Computed values

formula; system; functional; remark; intrinsic coercive field from max. dE/dP along the path, forward switching [MV/cm]; homogeneous-switching coercive field from the path's steepest slope, backward [MV/cm]
polar Pca2₁ phase of ZrO₂ with 3.12 cat.% Zn and 3.12 cat.% Mo; stress-free, single Zr₃₀ZnMoO₆₄ special quasirandom structure, collective polarization reversal through the nonpolar tetragonal intermediate; DFT (PBEsol); "the same calculation in r2SCAN+rVV10 missed its lab check; real films switch at far lower fields"; 7.0; 7.1
polar Pca2₁ phase of HfO₂ with 6.25 cat.% Mg and 6.25 cat.% Mo; σ = 0, Hf₂₈Mg₂Mo₂O₆₄ SQS (one configuration), homogeneous P reversal through Pbcm, O anions traversing the metal planes; r2SCAN+rVV10; "this method missed its lab check; real films switch at far lower fields"; 16.6; 15.6
La,H-codoped polar orthorhombic ZrO₂ (Pca2₁) with La on 6.25% of cation sites and H on 3.12% of anion sites; stress-free, single Zr₃₀La₂O₆₂H₂ special quasirandom structure, collective polarization reversal through the nonpolar tetragonal intermediate; r2SCAN+rVV10; "this method missed its lab check; real films switch at far lower fields"; 9.8; 5.4
polar orthorhombic (Pca21) ZrO2 with Se on 6.25% of the anion sites; stress-free, Zr32O60Se4 cell, uniform polarization reversal with oxygen crossing the cation planes, through Pbcm; DFT (PBEsol); "the same calculation in r2SCAN+rVV10 missed its lab check; real films switch at far lower fields"; 11.3; 11.4